Compound	Space group	Case	Theory	Result
monoclinic Cu2CdGeSeTe3	Cm	(010) facet, thickness t = 8.5 Å	HSE06	E_surf 0.40 J m-2
WTiSiC3	P3m1	(11-20) surface, 4.7 Å film	r2SCAN	E_vac − E_VBM 4.46 eV